GGA-PBEsol gives cubic double perovskite Ba2CaO6Os (+2.25% biaxial strain in the (111) plane) an electronic density of states near the Fermi level (within about 0.2 eV) of 0.507 states/eV per atom, a spin polarisation of the electronic states near the Fermi level of 68.76 %, a largest local spin magnetic moment μ_spin of 1.147 Bohr magnetons, a strain energy of 8.416 meV per atom and a direction-averaged in-plane stress σip (positive for tension) of 4.234 GPa.
GGA-PBE predicts that Co4GeIn (space group #187) has an electronic density of states near the Fermi level (within about 0.2 eV) of 1.750 states/eV per atom, a spin polarisation of the electronic states near the Fermi level of -65.72 % and a largest local spin magnetic moment μ_spin of 1.359 Bohr magnetons.
WC predicts that GaLuSn (space group #74) has an electronic density of states near the Fermi level (within about 0.2 eV) of 0.524 states/eV per atom.
GGA-PBE gives Al2AsP3Sb2 (space group #38) an electronic density of states near the Fermi level (within about 0.2 eV) of 0.374 states/eV per atom.